DFT results

(11-20) rhombohedral Al2Cu4Ni surface (R3m, rhombohedral), 5.3 Å thick film by EV93 → density of states within about 0.2 eV of the Fermi level 0.533 states/eV per atom
(110) orthorhombic Sn3InAu6 surface (Cmc21, orthorhombic), 13.9 Å thick film by optB88-vdW → density of states within about 0.2 eV of the Fermi level 0.362 states/eV per atom
monoclinic GaAlCuAgSe2Te2 (C2, monoclinic) by PBE0 → calculated band gap 2.17 eV
rhombohedral Ga3Pt3Sc (R-3, rhombohedral), neutral platinum self-interstitial, supercell size: 28 atoms, reference: pure elements by r2SCAN → formation energy 1.08 eV
(110) monoclinic Fe4Mn3 surface (C2/m, monoclinic), 7.6 Å thick film by SevenNet-l3i5 (machine-learned potential) → surface energy 2.14 J/m2
(110) monoclinic Cu7Rh3 surface (C2/m, monoclinic), 14.1 Å thick film by HISS (remark: doubtful: it includes the strain energy of another functional's geometry) → surface energy 1.77 J/m2
Ca2YO3 (C2/m) by HSE06 → density of states within about 0.4 eV of the Fermi level 0.163 states/eV per atom
tetragonal AlPtRh2 (I-4m2, tetragonal), lead dopant on an aluminum site, site fraction 1/8 by PBEsol → density of states within about 0.4 eV of the Fermi level 1.007 states/eV per atom
tetragonal AuZrGe2 (P4/nmm, tetragonal), silicon dopant on a germanium site (next to 4 Ge and 4 Zr), site fraction 1/16 by AM05 (remark: doubtful: it includes the strain energy of another functional's geometry) → substitution energy 0.03 eV
tetragonal Cu3AsTe4 (I-42m, tetragonal), neutral arsenic monovacancy, 32-atom host supercell by HSE06 → density of states within about 0.4 eV of the Fermi level 0.371 states/eV per atom
cubic Ta2LaKO6 (Fm-3m, cubic), strontium dopant on a potassium site, site fraction 1/4 by r²SCAN+rVV10+SOC → density of states within about 0.4 eV of the Fermi level 0.289 states/eV per atom
hexagonal VTaSi (P-62m, hexagonal), neutral vanadium-on-silicon antisite defect (6-fold site), 27-atom host supercell by r2SCAN → mean outward shift of the defect site's first shell of neighbours -0.006 Å, largest shift of a host atom 0.084 Å
tetragonal ordered MgSe0.25S0.25Te0.5 (I-4, tetragonal) by HSE06 → density 3.360 g/cm³, mean distance to the nearest neighbour 2.567 Å, lattice constant a 6.136 Å, lattice constant c 12.16 Å, mean distance from Se to its 4 nearest neighbours 2.584 Å, mean distance from S to its 4 nearest neighbours 2.477 Å
(10-11) rhombohedral Al2Ag5 surface (R-3m, rhombohedral), 5.0 Å thick film by vdW-DF-C09 → calculated band gap 0.00 eV
tetragonal NpYSb2 (P4/mmm, tetragonal) by PBEsol → density of states within about 0.4 eV of the Fermi level 1.918 states/eV per atom, spin polarisation near the Fermi level 91.17 %, largest spin moment on one atom 3.592 μB
Sc3Pd7 (C2/m) by r2SCAN → formation energy -0.92 eV/atom
Sc4RhNi2 (R-3m), (0001) surface, 7.2 Å film by LDA (remark: doubtful: it includes the strain energy of another functional's geometry) → surface energy 1.33 J/m2
(101) tetragonal CaBaSb surface (P4/nmm, tetragonal), 12.9 Å thick film by HSE12s → work function 3.16 eV
Fe3RhPd2 (Cmmm), (100) surface, 5.7 Å film by PBEsol → mean distance to the nearest neighbour 2.578 Å, distance between the film's outermost nuclei 3.847 Å, shortest distance between two atoms 2.509 Å
monoclinic PtNiMn2S4O16 (C2/m, monoclinic) by PET-OMat-S (machine-learned potential) (remark: doubtful: the cell and its end members may not have kept one structure) → energy of mixing from MnNiS2O8 and MnPtS2O8 in the P-3m1 structure 6.674 meV/atom
Lu2Ge2O7 (C2/m), Cl substituting for O (site 3 of 3), 1 in 21 by PBEsol → substitution energy 3.57 eV
hexagonal Ni2Ge (P63/mmc, hexagonal), chromium dopant on a germanium site, 8.33% Cr doping by r2SCAN → density of states within about 0.4 eV of the Fermi level 0.606 states/eV per atom, spin polarisation near the Fermi level 6.16 %, net spin moment of the cell 4.169 μB, largest spin moment on one atom 3.009 μB
tetragonal PtNi3Si4Ge4 (I4/mmm, tetragonal) by MACE-MPA-0 (machine-learned potential) → volume 15.6 Å³/atom
orthorhombic CuSr2F6 (Cmce, orthorhombic), neutral strontium monovacancy, 36-atom host supercell by r2SCAN → largest spin moment on one atom 0.435 μB